Simulation summary

formula & system & theory & remark & result \\
\hline
aqueous cleavage of the Si-Si bond of SiH(OH)-SiH$_2$ in the ring SiH(OH)(SiH$_2$)$_5$ (a cluster model of amorphous silicon) by OH⁻ & 1 M etchant, 3 more waters treated explicitly, associative channel & r²SCAN-D4/SMD//B3LYP-D4 & this method missed its lab check & Gibbs energy barrier at 25 °C (largest rise from the reactants or any minimum reached first) 57.4 kJ/mol; log10 of the Eyring rate per bond in s⁻¹ (25 °C, 1 mol/L of etchant) 2.7 \\
HF-mediated splitting of the Y–O bond in the Y(OH)$_2$(H$_2$O)-OSi(OH)$_3$ cluster model of yttrium silicate in aqueous media & 1 M etchant, 3 more waters treated explicitly, bond from the metal to the incoming group forms first & r²SCAN-D4/SMD//B3LYP-D4 & this method missed its lab check; the metal has fewer neighbors than in many solids, so may react far more easily than its film; the metal may hold too few waters; ωB97M-V's barriers on metals are below measured ones; forms with a further bridge, which can be much lower, were left out & Gibbs energy barrier at 25 °C (largest rise from the reactants or any minimum reached first) 29.2 kJ/mol; log10 of the Eyring rate per bond in s⁻¹ (25 °C, 1 mol/L of etchant) 7.7 \\
aqueous oxidation of the Si-H bond of Si-H on the dimer of a nine-atom cage cut from Si(100) and capped with H (a cluster model of silicon) by H2O2 with HCl & 3 more explicit waters, c(etchant) = 1 mol/L, etchant preassembled, oxidation in one step & ωB97M-V/SMD//B3LYP-D4 & this method missed its lab check; probably too high, as this functional overestimates saddles with a long O-O bond & Gibbs energy barrier at 25 °C (largest rise from the reactants or any minimum reached first) 134.6 kJ/mol; log10 of the Eyring rate per bond in s⁻¹ (25 °C, 1 mol/L of preassociated etchant) -10.8 \\
cleavage of the Si–Br bond in the Si(SiH$_3$)$_3$–Br cluster model of halogen-etched silicon by OH⁻ in aqueous solution & associative alternative to the lowest reaction path identified, at 1 M etchant with 6 more explicit waters & r²SCAN-D4/SMD//B3LYP-D4 & this method missed its lab check; rough, as a constrained structure stands in for a saddle & Gibbs energy barrier at 25 °C (largest rise from the reactants or any minimum reached first) 38.3 kJ/mol \\
aqueous scission of the Si-Si bond in SiH$_2$-Si by HF together with H$_3$O⁺ on the edge of a 10-atom silicon cage terminated with H, a cluster model of Si (100) & extra explicit H2O: 3, etchant: 1 mol/L, preassociated, pathway: direct, no adduct & PBE0-D3(BJ)/SMD//B3LYP-D4 & this method missed its lab check & Gibbs energy barrier at 25 °C (largest rise from the reactants or any minimum reached first) 135.4 kJ/mol; log10 of the Eyring rate per bond in s⁻¹ (25 °C, 1 mol/L of preassociated etchant) -10.9 \\
F⁻-mediated splitting of GeH$_2$(SiH$_3$)-SiH$_3$ (SiGe model cluster) at its Ge–Si bond under aqueous conditions & microsolvated by 6 additional H2O, c(etchant) = 1 mol/L, direct path without an adduct & r²SCAN-D4/SMD//B3LYP-D4 & this method missed its lab check; rough, as its top isn't a saddle; ωB97M-V's barriers for Ge and SiGe are far above those from measured etch rates & Gibbs energy barrier at 25 °C (largest rise from the reactants or any minimum reached first) 169.9 kJ/mol; log10 of the Eyring rate per bond in s⁻¹ (25 °C, 1 mol/L of etchant) -17.0 \\
reaction of SiH(SiH$_3$)F-SiH$_3$ (a silicon cluster model) with H$_3$O⁺ in water that hydrolyzes the Si–Si bond & 3 added explicit waters, c(etchant) = 1 mol/L, direct no-adduct path instead of the lowest path located & r²SCAN-D4/SMD//B3LYP-D4 & this method missed its lab check; probably too high, as the hydronium must stay beside the bond & Gibbs energy barrier at 25 °C (largest rise from the reactants or any minimum reached first) 154.6 kJ/mol \\
attack of the HO$_2$⁻ anion on the Si-N bond of the silicon nitride model cluster Si(NH$_2$)F$_2$-NHSiH$_3$ in aqueous solution, cleaving it with the O-O bond of the anion preserved & 1 M etchant, 3 more waters treated explicitly, associative channel & LC-ωPBE-D3(BJ)/SMD//B3LYP-D4 & this method missed its lab check; ωB97M-V's Si-N barriers are far below those from measured etch rates & Gibbs energy barrier at 25 °C (largest rise from the reactants or any minimum reached first) 37.6 kJ/mol; log10 of the Eyring rate per bond in s⁻¹ (25 °C, 1 mol/L of etchant) 6.2 \\
hydrolytic cleavage of the Si-C bond in aqueous Si(OH)$_3$-CH$_3$ (a cluster representing a low-k OSG dielectric) & dissociative (D) path, 6 added explicit waters, pure H2O & ωB97M-V/C-PCM//B3LYP-D4 & this method missed its lab check & Gibbs energy barrier at 25 °C (largest rise from the reactants or any minimum reached first) 201.1 kJ/mol; log10 of the Eyring rate per bond in s⁻¹ (25 °C, in pure water) -22.4 \\
reaction in which H$_2$O$_2$ in water oxidizes the indium–phosphorus bond of the InP model cluster In(OH)$_2$(H$_2$O)-PH$_2$ & 1 mol L⁻¹ etchant, stepwise oxidation mechanism, no extra explicit waters & r²SCAN-D4/SMD//B3LYP-D4 & this method missed its lab check; B3LYP-D4 and ωB97M-V disagree, so the saddle may be misplaced; the metal has fewer neighbors than in many solids, so may react far more easily than its film; the metal may hold too few waters; ωB97M-V's barriers on metals are below measured ones & Gibbs energy barrier at 25 °C (largest rise from the reactants or any minimum reached first) 92.1 kJ/mol; log10 of the Eyring rate per bond in s⁻¹ (25 °C, 1 mol/L of etchant) -3.3 \\
the aqueous cleavage of the Al-P bond of AlCl2(H2O)-PH2 (a cluster model of AlP) by H3PO4 & 3 further explicit waters, etchant at 1 mol/L, an alternative to the lowest path found, a path on which the metal first binds the new group & ωB97M-V/SMD//B3LYP-D4 & this method missed its lab check; rough, as a constrained structure stands in for a saddle; the metal has fewer neighbors than in many solids, so may react far more easily than its film; the metal may hold too few waters; ωB97M-V's barriers on metals are below measured ones & Gibbs energy barrier at 25 °C (largest rise from the reactants or any minimum reached first) 51.6 kJ/mol \\
N(CH$_3$)$_4$⁺-assisted Si–N cleavage by aqueous OH⁻ in the Si(CH$_3$)(NH$_2$)$_2$-NHSiH$_3$ model of SiCN & extra explicit H2O: 3, etchant: 1 mol/L, preassociated, mechanism: associative & ωB97M-V/C-PCM//B3LYP-D4 & this method missed its lab check; ωB97M-V's Si-N barriers are far below those from measured etch rates & Gibbs energy barrier at 25 °C (largest rise from the reactants or any minimum reached first) 79.5 kJ/mol; log10 of the Eyring rate per bond in s⁻¹ (25 °C, 1 mol/L of preassociated etchant) -1.1 \\
Zr-O hydrolysis step in acidic wet etching of ZrO$_2$ (modeled by the Zr(OH)$_3$-OZr(OH)$_3$ cluster) with aqueous H$_3$O⁺ & no additional explicit waters, 1 M etchant, hydrolysis path & LC-ωPBE-D3(BJ)/SMD//B3LYP-D4 & this method missed its lab check; the metal has fewer neighbors than in many solids, so may react far more easily than its film; the metal may hold too few waters; with so few waters the barrier may be far off; ωB97M-V's barriers on metals are below measured ones; forms with a further bridge, which can be much lower, were left out & Gibbs energy barrier at 25 °C (largest rise from the reactants or any minimum reached first) 57.7 kJ/mol; log10 of the Eyring rate per bond in s⁻¹ (25 °C, 1 mol/L of etchant) 2.7 \\
oxidation in aqueous solution of the Si-Si bond in SiHF-Si on an edge of a ten-silicon-atom cage capped with H, mimicking a (100) face, by H$_2$O$_2$ together with HF & explicit solvation +3 H2O, 1 M etchant, components pre-bound, alternative to the lowest path located, one-step oxidation & ωB97M-V/SMD//B3LYP-D4 & this method missed its lab check & Gibbs energy barrier at 25 °C (largest rise from the reactants or any minimum reached first) 91.1 kJ/mol \\
Si-B bond cleavage of the [SiF$_3$-BH$_3$]⁻ cluster (model of Si:B) by HF$_2$⁻ (aq) & 1 M etchant, 3 more waters treated explicitly, associative channel & r²SCAN-D4/SMD//B3LYP-D4 & this method missed its lab check; continuum solvation is poor at so high a charge & Gibbs energy barrier at 25 °C (largest rise from the reactants or any minimum reached first) 88.3 kJ/mol; log10 of the Eyring rate per bond in s⁻¹ (25 °C, 1 mol/L of etchant) -2.7 \\
the aqueous cleavage of the Si-H bond of SiH2(CH3)-H (a cluster model of hydrogen-rich SiC or SiCO) by F⁻ & 3 further explicit waters, etchant at 1 mol/L, an alternative to the lowest path found, associative path & DLPNO-CCSD(T)/CBS//B3LYP-D4 plus ωB97M-V/SMD solvation & this method missed its lab check; rough, as a constrained structure stands in for a saddle & Gibbs energy barrier at 25 °C (largest rise from the reactants or any minimum reached first) 120.6 kJ/mol \\